Crystal	Space group	Case	Theory	Result	lab value
(001) CsMg4SbTe3 surface	P21	atoms: as cut	r²SCAN+rVV10	ionization potential (semilocal DFT) 3.75 eV; semilocal EA 1.47 eV	-
cubic yttrium oxide	Ia-3	-	DFT-r2SCAN	ion-clamped dielectric constant (r²SCAN) 3.75	electronic permittivity 3.7 (from n squared)
SrSn3Se4	R-3m	-	r²SCAN+rVV10	net magnetic moment μ 0.0 μB per atom	-
Mg4As2O	I4/mmm	-	DFT-HSE06	computed minimum direct band gap 2.26 eV; computed SOC-corrected band gap 1.82 eV	-
Cu2Hg2CdBe3Al2Te10	C2	(11-1) surface	r²SCAN+rVV10	specific surface energy 0.5 J m-2	-
Sc5Ir4Ga	Cmmm	(041) surface	DFT-r2SCAN	WF 3.5 eV	-
CaScHf3N5	C2/m	-	DFT-PBEsol	net magnetic moment μ 0.0 μB per atom	-
SnGeSi2	I-42d	-	DFT-r2SCAN	ΔHf 0.1 eV atom⁻¹	-